| Formula | Case | Theory | Remark | Initial-state O 1s core-level binding energy shift relative to the O average in the defect-free film [eV] | Initial-state ΔBE(O 1s) vs. the same atom without the defect [eV] |
|---|---|---|---|---|---|
| amorphous InGaZnO4 | O atom (bonded to 2 In and 1 Zn; 3.24 Å from the defect) at an O vacancy holding one H (charge -1; as H on metal; the missing O was bonded to 2 In and 1 Ga; nearest metals In at 1.9 Å, In at 2.5 Å, Ga at 3.1 Å, Ga at 3.7 Å and Ga at 3.8 Å) | r²SCAN | not checked against measurements; a learned potential made the glass; it may ionize in a larger cell; metals trap two of the electrons, and in HSE06 such forms are almost never as stable as charge +1; without the cell's charged background, about 0.2 eV higher per unit of positive charge; with the core hole its sign may differ | -0.69 | -0.07 |